{"formula": "HgMgSeTe", "sg": "Cm", "xc": "HSE06 hybrid DFT", "enthalpy of formation [eV atom⁻¹]": -0.7}
{"formula": "In3AsS3", "sg": "Cm", "xc": "r2SCAN+D4", "enthalpy of formation [eV atom⁻¹]": -0.6}
{"formula": "IrLaP", "sg": "P6_3/mmc", "xc": "TM", "enthalpy of formation [eV atom⁻¹]": -1.1}
{"formula": "SnPd4", "sg": "Cmmm", "xc": "HSE06 hybrid DFT", "enthalpy of formation [eV atom⁻¹]": -0.4}
{"formula": "Cd3Mg2S3Te2", "sg": "R3m", "xc": "DFT (PBEsol)", "enthalpy of formation [eV atom⁻¹]": -0.7}
{"formula": "Pb4Zn2Se5Te", "sg": "P-3m1", "xc": "r2SCAN meta-GGA", "enthalpy of formation [eV atom⁻¹]": -0.5}
{"formula": "MoW2Ta", "sg": "Immm", "xc": "HSE06 hybrid DFT", "enthalpy of formation [eV atom⁻¹]": -0.1}
{"formula": "LaHf3", "sg": "P-6m2", "xc": "vdW-DF2", "enthalpy of formation [eV atom⁻¹]": 0.2}